First-principles data

A surface W atom (bonded to 10 W, and to N of the adsorbate; 0.1 Å above the adsorbate-free surface's top heavy atom) beside intact adsorbed NH3 on bare (110)-oriented tungsten surface (θ = 0.88 nm⁻²) was studied in r2SCAN on r2SCAN+rVV10 geometries, where its initial-state Bader charge of W (no core hole) equals 0.24 e and its q$_{Bader}$(W) with the core hole (hole charge included) equals -0.35 e.